* In4PAs3 (P-4m2): HSE calculated Eg (direct) 0.622 eV
* CsBe4P3 (P4/mmm, tetragonal), under uniaxial strain of -1% in the [100] direction: DD-r²SCANH calculated Eg (direct) 1.764 eV
* NaIn3As2Te2 (P-4m2): HSE calculated Eg (direct) 0.949 eV
* SnSi5 (I-4m2, tetragonal), under uniaxial strain of +2.4% in the [110] direction: HSE calculated Eg (direct) 0.816 eV
* wurtzite BeS (P63mc, hexagonal), (0001) in-plane biaxial strain of +2%: GGA-PBEsol calculated Eg (direct) 4.729 eV
* cinnabar (HgS) (P3221): HSE06+D3(BJ) calculated Eg (direct) 2.182 eV; vs expt.: band gap 2.0 eV (hexagonal, 300 K)
* Li6PO5I (F-43m, cubic): WC calculated Eg (direct) 5.189 eV
* Tl2MgGeS4 (I-42m, tetragonal): r²SCAN+SOC calculated Eg (direct) 0.938 eV
* SnGeSi6 (P-42m), +1.2% biaxial strain in the (001) plane: HSE calculated Eg (direct) 0.766 eV
* LiAgGa2Te4 (I-4, tetragonal): HSE calculated Eg (direct) 1.902 eV
* Zn4AsPN6 (Cm, monoclinic), (010) in-plane biaxial strain of +2%: HSE calculated Eg (direct) 3.617 eV
* orthorhombic InVO4: HSE calculated Eg (direct) 4.712 eV